Computed values

r²SCAN predicts that MnTa in No. 221 has a density of states within about 0.2 eV of the Fermi energy of 0.219 states/eV per atom and a ⟨v$_{F}$⟩ of 7.182 10⁵ m/s.
HSE06 gives MoNbSi in No. 189 a density of states within about 0.2 eV of the Fermi energy of 0.263 states/eV per atom, a G$_{VRH}$ of 130.2 GPa, a VRH-averaged elastic modulus E of 331.1 GPa, an elastic constant C$_{11}$ of 412.7 GPa, an elastic constant C$_{12}$ of 172.1 GPa and an elastic constant C$_{13}$ of 158.8 GPa.
LDA gives MoNbS$_{3}$Se in No. 156 a density of states within about 0.2 eV of the Fermi energy of 0.511 states/eV per atom.
r²SCAN gives In$_{2}$IrMg$_{4}$Pd in No. 187 a density of states within about 0.2 eV of the Fermi energy of 0.486 states/eV per atom.